{"compound": "(11-20) Bi₂PtSe surface", "space_group": "R-3m", "system": "slab thickness = 7.9 Å", "method": "optB86b-vdW", "near-Fermi-level density of states (DOS, window half-width ≈ 0.2 eV) [states/eV per atom]": 0.581}
{"compound": "Janus SnSSe", "space_group": "P3m1", "system": "sheet, 2 layers", "method": "HSE06@PBE", "computed Eg (direct) [eV]": 1.936}
{"compound": "InCu3O2", "space_group": "Cmce", "method": "PBEsol", "computed bandgap [eV]": 0.0}
{"compound": "Cr3Si-type Mo₃Pt", "system": "Bi incorporated on the Pt sublattice (Bi_Pt), substituted fraction x = 1/8", "method": "PBEsol", "near-Fermi-level density of states (DOS, window half-width ≈ 0.4 eV) [states/eV per atom]": 0.925}
{"compound": "trirutile zinc tantalate", "system": "Ag incorporated on the Ta sublattice (Ag_Ta), substituted fraction x = 1/8", "method": "HSE06", "computed widest gap in the density of states around EF [eV]": 2.453, "computed occupied-unoccupied gap [eV]": 1.360, "measured": "undoped ZnTa2O6 (Pbcn): band gap 4.36 eV"}
{"compound": "AlCo₂Cu₂Ta", "space_group": "Imm2", "method": "AM05", "near-Fermi-level density of states (DOS, window half-width ≈ 0.4 eV) [states/eV per atom]": 0.775}
{"compound": "Co₃IrRu", "system": "thin film exposing the (010) face, film thickness ~7 Å, plane indexed on the ordered lattice, Rh replacing the outermost Co atoms", "method": "optPBE-vdW", "near-Fermi-level density of states (DOS, window half-width ≈ 0.2 eV) [states/eV per atom]": 1.543, "spin polarization near the Fermi level [%]": -0.05, "largest local magnetic moment (spin contribution) [Bohr magnetons]": 0.973}
{"compound": "hexagonal BaFeO₃", "system": "Ge incorporated on the Fe sublattice (Ge_Fe) (site 1 of 2), substituted fraction x = 1/6", "method": "PBEsol", "near-Fermi-level density of states (DOS, window half-width ≈ 0.4 eV) [states/eV per atom]": 0.336, "spin polarization near the Fermi level [%]": -77.43, "total magnetization of the cell [Bohr magnetons]": 14, "largest local magnetic moment (spin contribution) [Bohr magnetons]": 3.382}
{"compound": "Mn2Cr3AlS8", "space_group": "R-3m", "method": "r2SCAN", "largest local magnetic moment (spin contribution) [Bohr magnetons]": 4.270}
{"compound": "AgCaS₄Ta", "space_group": "Cmcm", "method": "SCAN0", "computed widest gap in the density of states around EF [eV]": 3.667, "computed occupied-unoccupied gap [eV]": 3.667}
{"compound": "CuLu₃MgRh₃Zn", "space_group": "Pm", "method": "r2SCAN", "mass per unit volume [g/cm3]": 10.01, "nearest-neighbor distance averaged over all atoms [Å]": 2.671, "unit cell dimension a [Å]": 6.970, "unit-cell parameter b [Å]": 3.886, "cell length c [Å]": 6.972, "conventional unit cell angle β [degrees]": 119.9}
{"compound": "CaSi₂Zn₂", "space_group": "I4/mmm", "system": "Al incorporated on the Si sublattice (Al_Si), substituted fraction x = 1/10", "method": "PET-OMat-S (machine-learned potential)", "energy of substitution [eV]": 0.0}
{"compound": "(110) Ag₃Au₈Ga₂ surface", "space_group": "Cmmm", "system": "slab thickness = 13.9 Å", "method": "HSE06", "electron work function [eV]": 4.5}
{"compound": "SnNi2S3", "space_group": "P-3m1", "method": "HSE12s", "remark": "doubtful: it relaxed to a cell whose proportions differ from the given one's by over 8%", "mean atomic volume [A^3/atom]": 20}
{"compound": "hafnium(IV) sulfide", "space_group": "R-3m", "system": "two-dimensional (2D) nanosheet, 2L", "method": "MGGAC", "hole effective mass mh* harmonically averaged over directions [m_e]": 0.290}
{"compound": "Ga3N2P", "space_group": "Imm2", "system": "(100) surface, 8.5 Å film", "method": "LDA", "E_vac − E_VBM [eV]": 5.6}